Simulation summary

compound, space group, system, expt., theory, remark, result
Ba24CrO40Sn7(103) surface, I-4, -, -, r²SCAN, perhaps lowered by a distortion, γ_surf 0.84 J/m²
Mg2SSe(112) surface, P-4m2, -, -, r²SCAN, -, ionization potential (IP) 6.46 eV
O6TiV2(010) surface, Cm, -, -, r2SCAN+U, -, γ_surf 0.84 J/m²
SrZnSnSe4, Ama2, -, -, r²SCAN, -, elastic shear modulus 19 GPa; elastic modulus 47 GPa
luzonite-type As4Ga3In, -, -, -, HSE06+D3, -, volume per atom 23.3 Å³/atom
DyFeO3, Pnma, -, "saturation magnetisation = 0.0128 T (orthoferrite, weak net moment of canted antiferromagnet)", r2SCANh, 4f moments left out, "highest magnetic moment on any atom 3.93 μB; μ_0M 0.00 T; lowest energy among non-FM spin configurations, referenced to FM -217 meV per magnetic atom"
Cu4MnSe4, I-42m, -, -, r2SCAN+rVV10, -, volume per atom 19.1 Å³/atom
O9Sb2Si3(0001) surface, P63/m, -, -, r2SCAN+rVV10, -, ionization potential (IP) 5.54 eV
As2Ge2Se5, P-3m1, Ge-site Ag, -, "the study of a defect (r2SCAN+rVV10, against HSE06's band edges)", -, "defect formation energy for a midgap Fermi level, minimized over the allowed atomic chemical potentials -0.82 eV; defect formation energy at mid-gap on the lowest-energy site under the most favorable growth conditions -0.82 eV"
OsGa3, P42/mnm, -, -, r²SCAN, -, elastic shear modulus 78 GPa; elastic modulus 197 GPa
AlBr8Ta, Cmcm, -, -, HSE06, -, calculated bandgap 2.94 eV
CoInRu3(100) surface, Cm, slab: large, -, RPBE, -, hydrogen adsorption energy calculated with the RPBE functional -0.29 eV; nitrogen adsorption energy calculated with the RPBE functional -0.67 eV; ΔE_H* − ΔE_N* (RPBE) 0.386 eV
Ac2O5Sr2, Cmce, -, -, HSE06, -, calculated bandgap 4.98 eV
As16Cd4CoIn7Sn4, I-4, -, -, r2SCAN+rVV10, -, magnetic moment per atom 0.06 μ_B/atom
C16Si15W, I-43m, -, -, r²SCAN, -, magnetic moment per atom 0.00 μ_B/atom
HfNbNi6, P-6m2, -, -, r²SCAN, -, elastic shear modulus 89 GPa; elastic modulus 234 GPa
AsFe15Ti16, Fm-3m, -, -, r²SCAN, -, formation energy -0.25 eV per atom
Ga2GeN4Zn, I-42m, -, -, r2SCAN+rVV10, -, volume per atom 11.3 Å³/atom
ScSe2, C2/m, H interstitial defect, -, "the study of a defect (r2SCAN, against HSE06's band edges)", -, "defect formation energy for a midgap Fermi level, minimized over the allowed atomic chemical potentials 1.29 eV"
O4SnTi, Cmmm, -, -, r2SCAN+rVV10, -, density ρ 5.71 g cm⁻³; energy relative to competing phases 22 meV per atom; cohesive energy (E_coh) 5.94 eV per atom
BiAlTeO6, P312, -, -, HSE06, -, bulk modulus K at the HSE06 level 158 GPa; shear modulus (HSE06) 79 GPa; Young's modulus calculated with HSE06 203 GPa
K6Pb2Pd, R-3m, -, -, r²SCAN, -, formation energy -0.17 eV per atom
Li2Cu2ZrSe4, C2/m, -, -, HSE06, -, calculated smallest direct gap 0.54 eV
MoSi2-type Al2Os, -, -, -, r2SCAN-L, -, density ρ 9.77 g cm⁻³